| formula | case | functional | remark | result |
|---|---|---|---|---|
| substitutional Ir at a site 1.8 Å below the Rh(100) surface | - | BEEF-vdW on rescaled rev-vdW-DF2 geometries | the same calculation in rev-vdW-DF2 missed its lab check on pure metals | substitution energy (Ir taken from solid Ir, Rh returned to solid Rh) -0.08 eV; segregation energy (from the like site 3.7 Å deep, negative if this site is favored) -0.03 eV |
| single Nb-for-Ti substitution 4.5 Å deep in the Si-terminated C49-TiSi2(021) slab | axes a < c < b | rev-vdW-DF2 | this method missed its lab check on pure metals; the real surface would probably be partly covered by its own adatoms | substitution energy (Nb taken from solid Nb, Ti returned to solid Ti) 0.31 eV |
| ε-TaN(10-11), N-terminated, with one N at 0.8 Å depth replaced by Zr | Zr relaxes off the site | rev-vdW-DF2 | this method missed its lab check on pure metals | substitution energy (Zr taken from solid Zr, N returned to gaseous NH3 minus 3/2 H2) 1.97 eV |
| stepped Ru(10-15) with one Ru atom at a depth of 0.8 Å replaced by Pd | - | RPBE on rescaled rev-vdW-DF2 geometries | the same calculation in rev-vdW-DF2 missed its lab check on pure metals | substitution energy (Pd taken from solid Pd, Ru returned to solid Ru) -0.10 eV; segregation energy (from the like site 3.9 Å deep, negative if this site is favored) -0.62 eV |
| In in place of one Ti atom 3.1 Å below the Si/Ti-terminated TiSi(210) surface | axes b < c < a | RPBE on rescaled rev-vdW-DF2 geometries | the same calculation in rev-vdW-DF2 missed its lab check on pure metals | substitution energy (In taken from gaseous InH3 minus 3/2 H2, Ti returned to solid Ti) 1.86 eV; segregation energy (from the like site 5.1 Å deep, negative if this site is favored) -0.45 eV |